Simulation summary

| Formula | Symmetry | Theory | Result |
|---|---|---|---|
| tetragonal Ta4MoFe | P4/mmm | r2SCAN with spin-orbit coupling, self-consistent | self-consistent anisotropy constant K in r2SCAN 1.65 MJ/m³; self-consistent anisotropy energy per magnetic atom in r2SCAN 1.007 meV |
| hexagonal V12Al3C8 | P6_3/mcm | DFT-r2SCAN | bulk modulus 212 GPa |